First-principles data

monoclinic tungsten niobium carbide W2Nb2C3 (C2/m), in the Ta2Nb2C3 lattice / r2SCAN / mean density of states in a window of roughly ±0.2 eV centred on E_F: 0.405 states/eV per atom
hexagonal intermetallic CaRh5 (P6/mmm) / PBEsol / mean density of states in a window of roughly ±0.2 eV centred on E_F: 1.432 states/eV per atom
Al4N2AsSb (Pmm2) / sX-LDA / mean density of states in a window of roughly ±0.2 eV centred on E_F: 0.182 states/eV per atom
monoclinic ordered WGe0.5Sn1.5 (Cm) / revTPSS / mean density of states in a window of roughly ±0.2 eV centred on E_F: 0.277 states/eV per atom